{"formula": "Pt2Mo-type Ni₂V", "case": "(0 0 1)-oriented surface, 11.3 Å thick film", "xc": "optB86b-vdW", "remark": "doubtful: it includes the strain energy of another functional's geometry", "surface energy [J/m²]": 3.04}
{"formula": "cobalt metal", "sg": "Fm3̄m", "case": "(0 0 1)-oriented surface, 8.7 Å thick film", "measured": "Co (Fm-3m): mean surface energy 1.95 J/m² (solid at melting point)", "xc": "revPBE", "remark": "doubtful: it includes the strain energy of another functional's geometry", "surface energy [J/m²]": 2.30}
{"formula": "Ba₂AgSb (barium silver antimonide)", "sg": "Fm3̄m", "case": "(1 1 0)-oriented surface, 14.8 Å thick film", "xc": "PET-MAD-S 1.6 (machine-learned potential)", "surface energy [J/m²]": 0.50}
{"formula": "CaMg2Bi2", "sg": "P-3m1", "case": "(11-20) surface, 7.2 Å film", "xc": "PET-OMAD-S (machine-learned potential)", "surface energy [J/m²]": 0.59}